Calculated properties

- Rb4ZrTiSb4 (I222): PBEsol B_0 17 GPa
- ScB3N4 (Cm): HLE17 orientationally averaged effective hole mass (harmonic average) 0.894 m₀
- Ru2NiSnSi2 (P4/mmm): PBEsol (remark: without LO-TO splitting) maximum zone-center phonon frequency (no LO-TO splitting) 389 1/cm
- ordered Sn0.125Ge0.625Si0.25 (Pmm2): r2SCAN volume per atom 23.4 Å³ per atom